PtCu3 (space group Pm-3m), averaged over orientations, single crystal with fully diffuse surfaces; r²SCAN + spin-orbit coupling + a Boltzmann size-effect model (remark: not checked against measurements; its bulk resistivity comes from a calculation that missed its lab check); thin-film resistivity at 295 K (5 nm thick) 12.5 μΩ cm; thin-film resistivity at 295 K (10 nm thick) 8.60 μΩ cm; thin-film resistivity at 295 K (20 nm thick) 6.40 μΩ cm; thin-film resistivity at 295 K (50 nm thick) 4.96 μΩ cm
FeSi-type PdAl, (110) single crystal, transport along [001], fully diffuse surface scattering (p = 0); r²SCAN + a Boltzmann size-effect model (remark: not checked against measurements; its bulk resistivity comes from a calculation that missed its lab check; leaves out conduction by topological surface states); thin-film resistivity at 295 K (5 nm thick) 27.2 μΩ cm; thin-film resistivity at 295 K (10 nm thick) 21.0 μΩ cm; thin-film resistivity at 295 K (20 nm thick) 17.4 μΩ cm